compound, functional, segregation energy per defect [eV], boundary energy [J/m²], excess volume [Å], specific resistance [fΩ m²]
a Σ7 twist (0001) grain boundary in Ru with its roomy atom taken out and its tight atom taken out, r2SCAN meta-GGA, -1.06, 2.44, 0.527, 0.7215